Computed values

LAK on r2SCAN geometries predicts that a Ga atom (neighbours O at 1.85, 1.86, 1.93 and 1.94 Å; H at 1.87 Å; nearest metal Zn at 2.86 Å; 1.87 Å from the defect) at interstitial H (charge -1; as H on metal; nearest metals Ga at 1.9 Å, In at 1.9 Å, Ga at 3.0 Å, Ga at 3.2 Å and Ga at 3.3 Å) in amorphous In-Ga-Zn oxide (In:Ga:Zn = 2:3:1) (remark: such values missed their lab check; a learned potential made the glass; usually not the lowest form at this charge) has a C_Q(⁷¹Ga) of -21.7 MHz and an electric field gradient asymmetry parameter of 0.69.

LAK on r2SCAN geometries predicts that a Ga atom (bonded to 5 O; 3.74 Å from the defect) at an O vacancy holding one H (charge +1; as H on metal; the missing O was bonded to 2 Ga and 1 Zn; nearest metals Ga at 1.8 Å, Ga at 1.8 Å, Zn at 2.6 Å, Zn at 3.2 Å and Ga at 3.4 Å) in non-crystalline In–Ga–Zn oxide with [In]:[Ga]:[Zn] = 1:3:6 (remark: such values missed their lab check; a learned potential made the glass) has a C_Q(⁷¹Ga) of -17.3 MHz.